DFT results

MoPtPd, (110) film, about 11 Å thick (on the ordered crystal's own axes) / DFT-LDA / work function 5.23 eV
CoAlGe (P4/nmm), (100) surface plane, 9.7 Å slab / r2SCAN meta-GGA / work function 4.78 eV